First-principles data

According to rev-vdW-DF2, solid Zr(C5Me5)(BH4)3 (molecular solid, P-1, 2 f.u. per primitive cell) has a mean Zr–C bond distance of 2.514 Å, a mean Zr–B bond distance of 2.365 Å, a shortest intermolecular boron–hydrogen contact distance of 2.88 Å, a closest intermolecular H···H contact of 2.18 Å and a shortest intermolecular carbon–hydrogen contact distance of 2.90 Å. According to rev-vdW-DF2, solid Zr(C5Me5)(CH6B)3 (CH6B has SMILES [BH3-]C) (molecular P43 phase with a 4-formula-unit primitive cell) has a mean Zr–C bond distance of 2.522 Å, a mean Zr–B bond distance of 2.375 Å, a shortest intermolecular boron–hydrogen contact distance of 2.78 Å, a closest intermolecular H···H contact of 2.14 Å and a shortest intermolecular carbon–hydrogen contact distance of 2.86 Å.